First-principles data

With DFT (r2SCAN), we obtain for interstitial C at the asymmetric 35.4° grain boundary (1 -4 1)/(-11 -4 5) (Σ27) in bcc Mo (site ranked 43 of 67 from the most stable by a learned potential, 0.79 solute atoms per nm²) a nearest-neighbour C–Mo spacing (minimum) of 2.06 Å, a net atomic charge of the C solute from Bader analysis of -1.47 e and a Voronoi volume of the C solute of 10.0 Å³.